First-principles data

When zinc tin diphosphide in P-4m2, tetragonal (biaxially strained by +0.8% in the (001) plane) is calculated with r2SCAN, the strain normal to the (001) plane is -0.789 %. When stannite-type AZTS (biaxially strained by +0.5% in the (001) plane) is calculated with HSE06, the strain normal to the (001) plane is -0.603 %. When In3BN2P2 in P-4m2 (+0.75% biaxial strain in the (001) plane) is calculated with r2SCAN, the strain normal to the (001) plane is -0.728 %. When Ga2AlP2As in I-4m2 (-2.25% biaxial strain in the (001) plane) is calculated with r2SCAN, the strain normal to the (001) plane is 1.995 %. We ran r2SCAN on alpha-ZnP2 in P43212 (+2% biaxial strain in the (001) plane) and found that its strain normal to the (001) plane is -1.431 %. We ran r2SCAN on SrCsH2F in P4/mmm, tetragonal (biaxially strained by +2% in the (001) plane) and found that its strain normal to the (001) plane is -0.513 %. When zirconium orthogermanate in I41/amd, tetragonal (biaxially strained by -0.5% in the (001) plane) is calculated with r2SCAN, the strain normal to the (001) plane is 0.342 %. When ordered AlAs0.5Sb0.5 in I-42d, tetragonal (biaxially strained by +2.4% in the (001) plane) is calculated with r2SCAN, the strain normal to the (001) plane is -2.353 %. When GaLiSeS in I212121, orthorhombic (biaxially strained by +0.75% in the (001) plane) is calculated with r2SCAN, the strain normal to the (001) plane is -0.937 %. When hafnon (hafnium(IV) silicate) (biaxially strained by +1.5% in the (001) plane) is calculated with r2SCAN, the strain normal to the (001) plane is -0.877 %. We ran r2SCAN on Ruddlesden–Popper Ti2Sr3O7 (biaxially strained by +1.6% in the (001) plane) and found that its strain normal to the (001) plane is -1.036 %. When Zr2N in I41/amd, tetragonal (biaxially strained by +3% in the (001) plane) is calculated with r2SCAN, the strain normal to the (001) plane is -2.298 %. We ran r2SCAN on Ga2PN in P4/mmm, tetragonal (biaxially strained by -1.2% in the (001) plane) and found that its strain normal to the (001) plane is 0.758 %. When ordered MgS0.8Te0.2 in I-4m2, tetragonal (biaxially strained by -1% in the (001) plane) is calculated with r2SCAN, the strain normal to the (001) plane is 1.481 %. When IrBaGe in P4/nmm, tetragonal (biaxially strained by +3% in the (001) plane) is calculated with PBEsol, the strain normal to the (001) plane is -12.06 %. We ran r2SCAN on tetragonal scheelite bismuth vanadium tetraoxide (biaxially strained by -1% in the (001) plane) and found that its strain normal to the (001) plane is 1.115 %. When RhCo4 in I4/m, tetragonal (biaxially strained by +2% in the (001) plane) is calculated with r2SCAN, the strain normal to the (001) plane is -2.709 %. When Pt4Cu in I4/m, tetragonal (biaxially strained by -1.6% in the (001) plane) is calculated with r2SCAN, the strain normal to the (001) plane is 2.404 %. When AgIn3Sb2Te2 in P-4m2 (+2% biaxial strain in the (001) plane) is calculated with r2SCAN, the strain normal to the (001) plane is -2.442 %. When ZrTiPd in P4/nmm (+1.6% biaxial strain in the (001) plane) is calculated with r2SCAN, the strain normal to the (001) plane is -2.298 %. We ran r2SCAN on In3MgBa2 in Cm, monoclinic (biaxially strained by +1.5% in the (001) plane) and found that its strain normal to the (001) plane is -0.804 %. When Al3NAs2 in I-4m2, tetragonal (biaxially strained by +4.5% in the (001) plane) is calculated with r2SCAN, the strain normal to the (001) plane is -5.250 %. We ran r2SCAN on magnesium ditantalate in P42/mnm, tetragonal (biaxially strained by +1.5% in the (001) plane) and found that its strain normal to the (001) plane is -0.838 %. We ran r2SCAN on GaInAsSb in P4mm, tetragonal (biaxially strained by +0.75% in the (001) plane) and found that its strain normal to the (001) plane is -0.435 %. We ran r2SCAN on RuIrLa4Ca4 in I4/mmm, tetragonal (biaxially strained by +0.5% in the (001) plane) and found that its strain normal to the (001) plane is -0.386 %. We ran HSE06 on ordered GaP0.2As0.8 in I-4m2, tetragonal (biaxially strained by -0.8% in the (001) plane) and found that its strain normal to the (001) plane is 0.674 %. When In2ScYN4 in P4mm, tetragonal (biaxially strained by -2% in the (001) plane) is calculated with HSE06, the strain normal to the (001) plane is 1.938 %. We ran r2SCAN on Fe2Pb2OS2F2 in I4/mmm, tetragonal (biaxially strained by -1% in the (001) plane) and found that its strain normal to the (001) plane is 1.117 %. When copper zinc tin sulphide in P-42m, tetragonal (biaxially strained by -1.2% in the (001) plane) is calculated with r2SCAN, the strain normal to the (001) plane is 1.469 %. We ran r2SCAN on GaAl2N3 in I4/mmm (-1.6% biaxial strain in the (001) plane) and found that its strain normal to the (001) plane is 1.448 %. We ran r2SCAN on HfZnCu2S4 in I-42m, tetragonal (biaxially strained by +1.6% in the (001) plane) and found that its strain normal to the (001) plane is -2.237 %. We ran r2SCAN on SnCaS2 in P4/mmm, tetragonal (biaxially strained by -1.5% in the (001) plane) and found that its strain normal to the (001) plane is 0.450 %.